DFT results

- CsCl-structured RuSi(110) dosed with 15.6 O atoms per nm² at random positions and annealed, mean over 2 configurations, 96 Å² surface unit cell: r2SCAN meta-GGA average Ru-O bonding distance, added atoms to substrate atoms 2.15 angstrom, average Si-O bonding distance, added atoms to substrate atoms 1.69 angstrom